Calculated properties

MgBeSnSiN4 (Pc) by r2SCAN => crystallographic density Dx 4.54 g cm⁻³, formation energy ΔEcp relative to the most competing phases 46 meV per atom, atomisation energy per atom 4.97 eV per atom
rhombohedral HfSi2N4 (R-3m) by r2SCAN+rVV10 => ΔEf -1.33 eV per atom